Computed values

According to HSE12s, Ti4NbW3Cu4 (Pmm2, #25) has a mean density of states in a window of roughly ±0.4 eV centred on E_F of 0.537 states/eV per atom.
At the HISS level, Be8HfZr3 (Fmmm, #69) shows a mean density of states in a window of roughly ±0.4 eV centred on E_F of 0.445 states/eV per atom.
At the DFT (r2SCAN) level, Ag3AsO4 (P-43n, #218) (at 2 GPa) shows a mean density of states in a window of roughly ±0.4 eV centred on E_F of 0.250 states/eV per atom.
According to DFT-PBEsol, Co5Al7 (Amm2, #38) has a mean density of states in a window of roughly ±0.4 eV centred on E_F of 0.818 states/eV per atom, an electron spin polarization in an energy window around E_F of -10.89 % and a maximum local spin moment of 0.317 μB.
According to GFN1-xTB (tight binding), TiMoSi6C8 (R3m, #160) (at 10 GPa) has a mean density of states in a window of roughly ±0.4 eV centred on E_F of 0.369 states/eV per atom.
At the vdW-DF-cx level, ZrCr6Ge6 (P6/mmm, #191) shows a mean density of states in a window of roughly ±0.4 eV centred on E_F of 0.853 states/eV per atom.
According to DFT-PBEsol, V12PbAs3 (Fm-3) has a mean density of states in a window of roughly ±0.4 eV centred on E_F of 0.893 states/eV per atom.
According to DFT-PBEsol, TiVPd10 (C2/m, #12) has a mean density of states in a window of roughly ±0.4 eV centred on E_F of 0.876 states/eV per atom, an electron spin polarization in an energy window around E_F of 12.50 % and a maximum local spin moment of 0.580 μB.
At the hybrid DFT (HSE06) level, FeCoSi (Pnma, #62) (at 10 GPa) (remark: doubtful: the cells may be in different spin or electronic states, so their differences needn't come from the stated change) shows a mean density of states in a window of roughly ±0.4 eV centred on E_F of 0.307 states/eV per atom, an electron spin polarization in an energy window around E_F of -24.54 % and a maximum local spin moment of 2.569 μB.
At the WC level, Pd4CoIr7 (C2, #5) shows a mean density of states in a window of roughly ±0.4 eV centred on E_F of 1.181 states/eV per atom, an electron spin polarization in an energy window around E_F of -0.71 % and a maximum local spin moment of 1.761 μB.
At the DFT-PBEsol level, Sn3Ge7Si2 (Cm, #8) ((010) plane strained biaxially by +2%) shows a mean density of states in a window of roughly ±0.4 eV centred on E_F of 0.180 states/eV per atom, a strain energy E_s of 6.740 meV atom⁻¹ and a mean in-plane stress (negative in compression) of 2.168 GPa.
At the DFT (r2SCAN) level, Ba4TiRu3O12 (R-3m, #166) (at 2.5 GPa) (remark: doubtful: the average over energy may be far from the value at the Fermi level itself, and can even change the other way) shows a mean density of states in a window of roughly ±0.4 eV centred on E_F of 0.296 states/eV per atom and an electron spin polarization in an energy window around E_F of -52.54 %.